ordered GaSb₀.₇₅As₀.₂₅ (space group I-42m), antisite Sb on the Ga sublattice (SbGa) by r2SCAN+rVV10 with HSE06 band edges → number of unpaired electrons per defect of charge +2 0.00, number of unpaired electrons per defect of charge +1 1, number of unpaired electrons per defect of charge 0 0.00
YCo3O6 (space group C2/m), interstitial O by r2SCAN with HSE06 band edges (remark: further charges may be stable) → number of unpaired electrons per defect of charge 0 0.00, number of unpaired electrons per defect of charge -1 1, number of unpaired electrons per defect of charge -2 0.00
In2TiO5 (space group Pnma), interstitial O by r2SCAN with HSE06 band edges → number of unpaired electrons per defect of charge +2 0.00, number of unpaired electrons per defect of charge +1 1, number of unpaired electrons per defect of charge 0 0.00, number of unpaired electrons per defect of charge -2 0.00
SrIn₂Se₄ (space group Fddd), antisite In on the Sr sublattice (InSr), site 16f at 0.12 0.37 0.12 by r2SCAN+rVV10 with HSE06 band edges (remark: further charges may be stable) → number of unpaired electrons per defect of charge +1 0.00, number of unpaired electrons per defect of charge 0 1, number of unpaired electrons per defect of charge -1 0.00
SrBe₂N₂ (space group I4/mcm), Si incorporated on the N sublattice (SiN) by r2SCAN with HSE06 band edges → number of unpaired electrons per defect of charge +3 0.00, number of unpaired electrons per defect of charge +1 0.00, number of unpaired electrons per defect of charge 0 1, number of unpaired electrons per defect of charge -1 0.00
ordered Ba₀.₂₅Sr₀.₇₅F₂ (space group Pm-3m), Y incorporated on the Sr sublattice (YSr) by r2SCAN with HSE06 band edges (remark: further charges may be stable) → number of unpaired electrons per defect of charge +1 0.00, number of unpaired electrons per defect of charge 0 1
BaZn(BO3)F (space group P-6), O on F's site by r2SCAN with HSE06 band edges → number of unpaired electrons per defect of charge +1 0.00, number of unpaired electrons per defect of charge 0 1, number of unpaired electrons per defect of charge -1 0.00
Ba₂InO₃F (space group P4/nmm), O vacancy defect (VO), site 4f at 0.75 0.25 0.26 by r2SCAN with HSE06 band edges (remark: further charges may be stable) → number of unpaired electrons per defect of charge +2 0.00, number of unpaired electrons per defect of charge +1 1, number of unpaired electrons per defect of charge 0 0.00
1T-hafnium(IV) sulfide (space group P-3m1), Nb incorporated on the Hf sublattice (NbHf) by r2SCAN+rVV10 with HSE06 band edges → number of unpaired electrons per defect of charge +1 0.00, number of unpaired electrons per defect of charge 0 1, number of unpaired electrons per defect of charge -1 2
Ag₂MgGeS₄ (space group I-4), antisite Ge on the Mg sublattice (GeMg) by r2SCAN with HSE06 band edges (remark: further charges may be stable) → number of unpaired electrons per defect of charge +2 0.00, number of unpaired electrons per defect of charge +1 1, number of unpaired electrons per defect of charge 0 0.00
ScAl₃C₃ (space group P6₃/mmc), interstitial C (Cᵢ) by r2SCAN with HSE06 band edges → number of unpaired electrons per defect of charge +4 0.00, number of unpaired electrons per defect of charge +2 0.00, number of unpaired electrons per defect of charge +1 1
Ca₂ScSbO₆ (space group P2₁/c), Zr incorporated on the Sc sublattice (ZrSc) by r2SCAN with HSE06 band edges → number of unpaired electrons per defect of charge +1 0.00, number of unpaired electrons per defect of charge 0 1, number of unpaired electrons per defect of charge -1 0.00
sulvanite Cu3VS4 (space group P-43m), F on S's site by r2SCAN with HSE06 band edges → number of unpaired electrons per defect of charge +1 0.00, number of unpaired electrons per defect of charge 0 1, number of unpaired electrons per defect of charge -1 2
Sr₂SmSbO₆ (space group P2₁/c), La incorporated on the Sr sublattice (LaSr) by r2SCAN with HSE06 band edges → number of unpaired electrons per defect of charge +1 0.00, number of unpaired electrons per defect of charge 0 1, number of unpaired electrons per defect of charge -1 0.00
ordered AgGa₀.₅Al₀.₅S₂ (space group I-4), N incorporated on the S sublattice (NS) by r2SCAN with HSE06 band edges → number of unpaired electrons per defect of charge 0 1, number of unpaired electrons per defect of charge -1 0.00
Li₈N₂Se (space group I4₁md), Ce incorporated on the Li sublattice (CeLi), site 4a at 0 0 0.42 by r2SCAN with HSE06 band edges → number of unpaired electrons per defect of charge +3 0.00, number of unpaired electrons per defect of charge +2 1, number of unpaired electrons per defect of charge +1 2
anatase titanium(IV) oxide (space group I4₁/amd), Pt interstitial defect (Ptᵢ) by r2SCAN with HSE06 band edges (remark: further charges may be stable) → number of unpaired electrons per defect of charge +5 1, number of unpaired electrons per defect of charge +4 0.00, number of unpaired electrons per defect of charge +2 0.00
BaLa2O4 (space group Fd-3m), Cl on O's site by r2SCAN with HSE06 band edges (remark: further charges may be stable) → number of unpaired electrons per defect of charge +1 0.00, number of unpaired electrons per defect of charge 0 1
Nb2O2(Se2O5)(SeO3)2 (space group Pc), N on O's site, site 2a at 0.18 0.01 0.05 by r2SCAN with HSE06 band edges → number of unpaired electrons per defect of charge +3 0.00, number of unpaired electrons per defect of charge +2 1, number of unpaired electrons per defect of charge +1 0.00, number of unpaired electrons per defect of charge -1 0.00
half-Heusler LiAlGe, Cr incorporated on the Li sublattice (CrLi) by r2SCAN with HSE06 band edges (remark: further charges may be stable) → number of unpaired electrons per defect of charge 0 5
Mg2Cd3TeS4 (space group I-4m2), N on Te's site by r2SCAN+rVV10 with HSE06 band edges (remark: further charges may be stable) → number of unpaired electrons per defect of charge 0 1, number of unpaired electrons per defect of charge -1 0.00
DyBi₂O₄I (space group P4/mmm), Bi vacancy defect (VBi) by r2SCAN with HSE06 band edges (remark: further charges may be stable) → number of unpaired electrons per defect of charge +1 2, number of unpaired electrons per defect of charge -2 1, number of unpaired electrons per defect of charge -3 0.00
monoclinic aluminum orthoniobate, antisite Al on the Nb sublattice (AlNb) by r2SCAN with HSE06 band edges → number of unpaired electrons per defect of charge +2 0.00, number of unpaired electrons per defect of charge +1 1, number of unpaired electrons per defect of charge -1 1, number of unpaired electrons per defect of charge -2 0.00
Sr3Al3Ge2SbO14 (space group P321), N on O's site, site 6g at 0.16 0.7 0.33 by r2SCAN with HSE06 band edges → number of unpaired electrons per defect of charge +3 0.00, number of unpaired electrons per defect of charge +2 1, number of unpaired electrons per defect of charge +1 0.00, number of unpaired electrons per defect of charge 0 1, number of unpaired electrons per defect of charge -1 0.00
SrMoO₄ (strontium molybdate(VI)) (space group P2₁/c), Cl incorporated on the O sublattice (ClO), site 4e at 0.34 0.6 0.01 by r2SCAN with HSE06 band edges (remark: further charges may be stable) → number of unpaired electrons per defect of charge +1 0.00, number of unpaired electrons per defect of charge 0 1
orthorhombic GeS2 (space group Fdd2), Cl on S's site, site 16b at 0.09 0.27 0.41 by r2SCAN+rVV10 with HSE06 band edges → number of unpaired electrons per defect of charge +1 0.00, number of unpaired electrons per defect of charge 0 1, number of unpaired electrons per defect of charge -1 0.00
boron subarsenide (B₆As), Se incorporated on the As sublattice (SeAs) by r2SCAN with HSE06 band edges (remark: further charges may be stable) → number of unpaired electrons per defect of charge +1 0.00, number of unpaired electrons per defect of charge 0 1
La6MoO12 (space group R-3), C on O's site, site 18f at 0.04 0.18 0.89 by r2SCAN with HSE06 band edges → number of unpaired electrons per defect of charge +4 0.00, number of unpaired electrons per defect of charge +3 1, number of unpaired electrons per defect of charge +2 0.00, number of unpaired electrons per defect of charge +1 1, number of unpaired electrons per defect of charge 0 0.00, number of unpaired electrons per defect of charge -2 0.00
Cu2ZnSnS4 (space group I-42m), N on S's site by r2SCAN with HSE06 band edges (remark: further charges may be stable) → number of unpaired electrons per defect of charge 0 1, number of unpaired electrons per defect of charge -1 0.00
scheelite-type strontium chromate(VI), Cl incorporated on the O sublattice (ClO) by r2SCAN with HSE06 band edges (remark: further charges may be stable) → number of unpaired electrons per defect of charge +1 0.00, number of unpaired electrons per defect of charge 0 1
CaGa2O4 (space group P21/c), N on O's site, site 4e at 0.14 0.74 0.07 by r2SCAN with HSE06 band edges → number of unpaired electrons per defect of charge +3 2, number of unpaired electrons per defect of charge +2 1, number of unpaired electrons per defect of charge +1 0.00, number of unpaired electrons per defect of charge 0 1, number of unpaired electrons per defect of charge -1 0.00
Zn₂Ti₃O₈ (space group P4₃32), Ti vacancy defect (VTi) by r2SCAN with HSE06 band edges → number of unpaired electrons per defect of charge +4 2, number of unpaired electrons per defect of charge +3 1, number of unpaired electrons per defect of charge +1 1, number of unpaired electrons per defect of charge 0 0.00, number of unpaired electrons per defect of charge -1 1, number of unpaired electrons per defect of charge -4 0.00